DFT results

crystal; symmetry; system; theory; remark; result
AlGaSe3; No. 161; neutral antisite Ga on the Al sublattice (Ga_{Al}), 30-atom cell; DFT (r2SCAN); -; "mean radial displacement of the defect's first coordination shell (positive outward) 0.030 Å; maximum change in position of a host atom 0.057 Å"
C4MoSiTi2; No. 156; substitutional N on the C site (N_{C}) (next to 1 Si and 3 Ti), 1 in 16; DFT (PBEsol); -; substitution energy -2.92 eV
WMoCuAl5; P4/mmm; neutral Mo vacancy, 32-atom cell, from the pure elements; DFT (PBEsol); -; ΔEf 2.06 eV
Al2C5Si2Zr2; No. 166; substitutional Ga on the Al site (Ga_{Al}), 25% Ga; r2SCAN+SOC; -; density of states N(E) averaged over approximately EF ± 0.4 eV 0.127 states/eV per atom
CuHo3S7Si; No. 173; neutral S vacancy (V_{S}) (site 1 of 3), 24-atom cell; DFT (PBEsol); -; "mean radial displacement of the defect's first coordination shell (positive outward) -0.153 Å; maximum change in position of a host atom 0.153 Å"
Ag5HfMg4(101) surface; No. 123; 6.3 Å film; DFT (r2SCAN); -; density of states N(E) averaged over approximately EF ± 0.2 eV 0.509 states/eV per atom
CaCs2F4(001) surface; No. 139; 14.7 Å film; DFT (r2SCAN); -; ionization potential 6.33 eV
NTiZr2(11-20) surface; No. 194; 6.3 Å film; r2SCAN+D3(BJ)-ATM+SOC; -; work function Φ 3.02 eV
GeNiSiTi(100) surface; No. 31; 5.8 Å film; DFT-LDA; -; density of states N(E) averaged over approximately EF ± 0.2 eV 0.818 states/eV per atom
Au3Hf2(110) surface; No. 139; 9.8 Å film; DFT (r2SCAN); -; surface energy per unit area 1.35 J/m2
WC-type niobium mononitride; -; substitutional Y on the Nb site (Y_{Nb}), 1 in 18; DFT (PBEsol); -; density of states N(E) averaged over approximately EF ± 0.4 eV 0.264 states/eV per atom
BGa4NP4(010) surface; No. 8; 3.6 Å film; HSE03; -; calculated minimum direct energy gap 2.442 eV
ordered GaP0.875As0.125; No. 42; substitutional Ge on the P site (Ge_{P}) (site 3 of 3), 1 in 14; DFT (r2SCAN); -; "lattice parameter along the a axis 7.709 Å; cell length b 15.51 Å; c-axis lattice parameter 11.08 Å; average distance from the dopant site to its 4 nearest neighbors 2.421 Å; ΔV_atom/V_atom 0.799 %"
La2Sn2Sr(100) surface; No. 127; 4.5 Å film; DFT (r2SCAN); -; work function Φ 2.53 eV
CrFeIr6; No. 51; -; DFT (r2SCAN); not the ground state; ΔEf -0.15 eV/atom
C3NSi2Ti8; No. 8; -; HSEsol; -; cell volume per atom 12.1 Å3/atom
AlCuMnPt; -; slab cut parallel to the (110) plane, about 11 Å thick, with In for the outermost Al; HISS; -; work function Φ 4.45 eV
Ca2Cu2Ga; -; slab cut parallel to the (100) plane, about 8 Å thick; HISS; -; work function Φ 3.22 eV
Au3V(110) surface; No. 129; 11.0 Å film; hybrid DFT (HSE06); -; work function Φ 4.68 eV
Nb4AgAu3In4; Imm2; -; DFT (PBEsol); -; cell volume per atom 18.4 Å3/atom
AcBr2I; Cmcm; -; hybrid DFT (HSE06); -; electron effective mass 0.62 m0
Cs2AuP; Cmcm; -; r2SCAN+D3(BJ); doubtful: it includes the strain energy of another functional's geometry; ΔEf -0.57 eV/atom
AgSe3Sn2; No. 71; -; PET-OMat-S (machine-learned potential); -; ΔEf -0.33 eV/atom
Zn7S2Te5; R3m; neutral Te-on-Zn antisite (site 7 of 7), 42-atom cell, from the pure elements; DFT (r2SCAN); -; ΔEf 2.27 eV
SnGe3; C2/m; neutral Ge vacancy (site 3 of 6), 32-atom cell, Sn-rich; WC; doubtful: it includes the strain energy of another functional's geometry; ΔEf 1.95 eV
Cd3MgS2Te2; No. 8; -; PET-OMat-S (machine-learned potential); -; cell volume per atom 30.0 Å3/atom
Ir2Cu3Al3; P3m1; (11-20) surface, 4.2 Å film; DFT (PBEsol); -; work function Φ 4.62 eV
BaGa2Pt2; No. 129; -; r2SCAN+D3(BJ)+SOC; -; cell volume per atom 20.6 Å3/atom
Gd2O3 (gadolinium(III) oxide); -; slab cut parallel to the (11-20) plane, about 7 Å thick, with Sc for the outermost Gd; hybrid DFT (HSE06); -; calculated bandgap energy 4.14 eV
AlBe4Co; No. 216; neutral antisite Be on the Al sublattice (Be_{Al}), 48-atom cell, from the pure elements; DFT (r2SCAN); -; ΔEf 1.11 eV
AsHf(110) surface; No. 63; 10.0 Å film; DFT (PBEsol); -; surface energy per unit area 1.83 J/m2
MnRu3(100) surface; No. 59; 8.3 Å film; DFT (r2SCAN); doubtful; "⟨dNN⟩ 2.594 Å; geometric slab thickness excluding atomic radii 6.702 Å; shortest interatomic distance 2.576 Å"